Computed values

DFT (r2SCAN) predicts that the (110) surface of BiNbO4 (Cmc21) (ending in O over Bi, O and O) has a tensile surface stress averaged over directions of 1.2 N/m.
r2SCAN+rVV10 predicts that BaSrCuSi (R3m) has a layer thickness between outermost nuclei of 4.09 Å, a layer strain when freed of 1.3 %, a layer spacing in the crystal of 8.47 Å and a shortest contact between layers of 4.86 Å.
DFT (r2SCAN) predicts that a Be(Ga) center in wurtzite gallium(III) nitride (P63mc) has a transition level above valence band (0/-1) of -0.09 eV. Experimentally, GaN (P63mc) has a defect level above the valence band of 250 meV, or 0.25 eV (for Be, acceptor).
DFT (r2SCAN) gives a nearest-neighbor V(O)–Mg(Zn) pair in zincite (zinc(II) oxide) a lowest energy found relative to the nearest pair (charge +2, 3.23 Å apart) of -0.24 eV, a lowest energy found relative to the nearest pair (charge +2, 3.79 Å apart) of -0.25 eV and a lowest energy found relative to the nearest pair (charge +2, 4.57 Å apart) of -0.19 eV.